According to PBE0-D3(BJ)/SMD//B3LYP-D4 with no outer waters, the aqueous conversion of [Ce(C8H4O4)(H2O)8]⁺ (tricapped trigonal prismatic, doublet, ligand bound by 1 carboxyl O) to [Ce(C8H4O4)(H2O)7]⁺ (square antiprismatic, doublet, ligand bound by 1 carboxyl O) (balanced by liquid water; ligand, in any protonation state: phthalate) (remark: not checked against measurements) has a standard Gibbs energy change at 25 °C of -9.5 kJ/mol. According to ωB97M-V/SMD//B3LYP-D4 with no outer waters, the aqueous conversion of [Ni(C6H18N4)(H2O)2]²⁺ (octahedral, triplet, ligand bound by 4 amine N) to [Ni(C6H18N4)]²⁺ (square planar, singlet, ligand bound by 4 amine N) (balanced by liquid water; ligand, in any protonation state: triethylenetetramine) (remark: not checked against measurements) has a standard Gibbs energy change at 25 °C of 29.9 kJ/mol. According to r2SCAN-D4/SMD//B3LYP-D4 with no outer waters, the aqueous conversion of [As(H2PO4)2(OH)] (trigonal pyramidal, singlet, ligand bound by 2 phosphoryl O, protonated at phosphoryl O ×4) to [As(H2PO4)2(OH)(H2O)] (seesaw, singlet, ligand bound by 2 phosphoryl O, protonated at phosphoryl O ×4) (balanced by liquid water; ligand, in any protonation state: phosphate) (remark: not checked against measurements) has a standard Gibbs energy change at 25 °C of 13.8 kJ/mol. According to ωB97M-V/SMD//B3LYP-D4 with no outer waters, the aqueous conversion of [Ti(C10H14N2O8)(H2O)2]²⁺ (dodecahedral, singlet, ligand bound by 2 amine N and 4 carboxyl O, protonated at carboxyl O ×2) to [Ti(C10H14N2O8)(H2O)]²⁺ (pentagonal bipyramidal, singlet, ligand bound by 2 amine N and 4 carboxyl O, protonated at carboxyl O ×2) (balanced by liquid water; ligand, in any protonation state: ethylenediaminetetraacetate) (remark: not checked against measurements) has a standard Gibbs energy change at 25 °C of -7.9 kJ/mol. According to ωB97M-V/SMD//B3LYP-D4 with 12 explicit outer waters and a learned potential's vibrations, the aqueous conversion of [Sn(H3SiO4)2(H2O)2] (seesaw, singlet, ligand bound by 2 O, protonated at O ×6) to [Sn(H3SiO4)2(H2O)] (trigonal pyramidal, singlet, ligand bound by 2 O, protonated at O ×6) (balanced by liquid water; ligand, in any protonation state: silicate) (remark: not checked against measurements; unsure by about 10 kJ/mol) has a standard Gibbs energy change at 25 °C of 21.0 kJ/mol. At the ωB97M-V/SMD//B3LYP-D4 with no outer waters level, the aqueous conversion of [CeO(C2H5NO2)(H2O)5]²⁺ (pentagonal bipyramidal, singlet, ligand bound by 1 carboxyl O, protonated at amine N) to [Ce(C2H5NO2)(OH)2(H2O)4]²⁺ (dodecahedral, singlet, ligand bound by 2 carboxyl O, protonated at amine N) (balanced by liquid water; ligand, in any protonation state: glycinate) (remark: not checked against measurements) shows a standard Gibbs energy change at 25 °C of 6.8 kJ/mol. At the LC-ωPBE-D3(BJ)/SMD//B3LYP-D4 with no outer waters level, the aqueous conversion of [Zr(C3H7NO2)(OH)4(H2O)] (distorted octahedral, singlet, ligand bound by 1 carboxyl O, protonated at amine N) to [Zr(C3H6NO2)(OH)3(H2O)] (octahedral, singlet, ligand bound by 1 amine N and 1 carboxyl O) (balanced by liquid water; ligand, in any protonation state: β-alaninate) (remark: not checked against measurements) shows a standard Gibbs energy change at 25 °C of -13.5 kJ/mol. At the r2SCAN-D4/SMD//B3LYP-D4 with no outer waters level, the aqueous conversion of [Hf(C2H3O2)2(OH)3(H2O)]⁻ (pentagonal bipyramidal, singlet, ligand bound by 3 carboxyl O) to [Hf(C2H3O2)2(OH)3(H2O)]⁻ (octahedral, singlet, ligand bound by 2 carboxyl O) (ligand, in any protonation state: acetate) (remark: not checked against measurements) shows a standard Gibbs energy change at 25 °C of -6.0 kJ/mol. At the ωB97M-V/SMD//B3LYP-D4 with no outer waters level, the aqueous conversion of [Cr(C2H8NO)(OH)(H2O)4]³⁺ (octahedral, quartet, ligand bound by 1 alcohol OH, protonated at amine N and coordinated alcohol O) to [Cr(C2H7NO)(H2O)4]³⁺ (octahedral, quartet, ligand bound by 1 alcohol OH and 1 amine N, protonated at coordinated alcohol O) (balanced by liquid water; ligand, in any protonation state: ethanolamine) (remark: not checked against measurements) shows a standard Gibbs energy change at 25 °C of -0.5 kJ/mol. At the ωB97M-V/SMD//B3LYP-D4 with no outer waters level, the aqueous conversion of [Bi(NH2OH)2(H2O)6]³⁺ (distorted dodecahedral, singlet, ligand bound by 2 O on N, protonated at amine N ×2) to [Bi(NH2OH)2(H2O)4]³⁺ (octahedral, singlet, ligand bound by 2 O on N, protonated at amine N ×2) (balanced by liquid water; ligand, in any protonation state: hydroxylamine) (remark: not checked against measurements) shows a standard Gibbs energy change at 25 °C of -1.8 kJ/mol. At the ωB97M-V/SMD//B3LYP-D4 with 12 explicit outer waters and a learned potential's vibrations level, the aqueous conversion of [MoO3(C6H5O3)(H2O)]⁻ (octahedral, singlet, ligand bound by 1 carbonyl O and 1 phenolic O) to [MoO3(C6H5O3)]⁻ (trigonal bipyramidal, singlet, ligand bound by 1 carbonyl O and 1 phenolic O) (balanced by liquid water; ligand, in any protonation state: maltolate) (remark: not checked against measurements; unsure by about 10 kJ/mol) shows a standard Gibbs energy change at 25 °C of 1.0 kJ/mol. At the LC-ωPBE-D3(BJ)/SMD//B3LYP-D4 with no outer waters level, the aqueous conversion of [VO(C6H4O2)(H2O)3] (distorted octahedral, doublet, ligand bound by 2 phenolic O) to [VO(C6H4O2)(H2O)2] (square pyramidal, doublet, ligand bound by 2 phenolic O) (balanced by liquid water; ligand, in any protonation state: catecholate) (remark: not checked against measurements) shows a standard Gibbs energy change at 25 °C of -8.6 kJ/mol. At the LC-ωPBE-D3(BJ)/SMD//B3LYP-D4 with no outer waters level, the aqueous conversion of [Ca(C6H4O2)(OH)(H2O)5]⁻ (distorted dodecahedral, singlet, ligand bound by 2 phenolic O) to [Ca(C6H4O2)(OH)(H2O)4]⁻ (capped trigonal prismatic, singlet, ligand bound by 2 phenolic O) (balanced by liquid water; ligand, in any protonation state: catecholate) (remark: not checked against measurements) shows a standard Gibbs energy change at 25 °C of -1.7 kJ/mol. According to LC-ωPBE-D3(BJ)/SMD//B3LYP-D4 with no outer waters, the aqueous conversion of [Ce(C6H5O7)(OH)(H2O)4] (square antiprismatic, singlet, ligand bound by 1 alcohol O and 2 carboxyl O, protonated at carboxyl O) to [Ce(C6H5O7)(OH)(H2O)2] (octahedral, singlet, ligand bound by 1 alcohol O and 2 carboxyl O, protonated at carboxyl O) (balanced by liquid water; ligand, in any protonation state: citrate) (remark: not checked against measurements) has a standard Gibbs energy change at 25 °C of -6.2 kJ/mol. At the PBE0-D3(BJ)/SMD//B3LYP-D4 with no outer waters level, the aqueous conversion of [Y(C3H2O4)(OH)(H2O)4] (pentagonal bipyramidal, singlet, ligand bound by 2 carboxyl O) to [Y(C3H2O4)(OH)(H2O)5] (dodecahedral, singlet, ligand bound by 2 carboxyl O) (balanced by liquid water; ligand, in any protonation state: malonate) (remark: not checked against measurements) shows a standard Gibbs energy change at 25 °C of 18.9 kJ/mol. At the PBE0-D3(BJ)/SMD//B3LYP-D4 with no outer waters level, the aqueous conversion of [Sb(C3H2O4)(OH)4]⁻ (octahedral, singlet, ligand bound by 2 carboxyl O) to [Sb(C3H3O4)(OH)5]⁻ (octahedral, singlet, ligand bound by 1 carboxyl O, protonated at carboxyl O) (balanced by liquid water; ligand, in any protonation state: malonate) (remark: not checked against measurements) shows a standard Gibbs energy change at 25 °C of 15.1 kJ/mol.